First-principles data

- orthorhombic In2Ga5P7 (Imm2, No. 44), neutral V_In, 28-atom cell: DFT (r2SCAN) (remark: doubtful: the moment doesn't fit the electron count, so bands are partly filled on this k-mesh) total spin magnetic moment of the cell 1.148 μ_B, maximum local spin moment 0.353 μ_B
- monoclinic HgMg4ZnS4Se2 (Cm, No. 8), Bi_S (site 1 of 4), 1 in 8: TPSS total spin magnetic moment of the cell 1 μ_B, maximum local spin moment 0.344 μ_B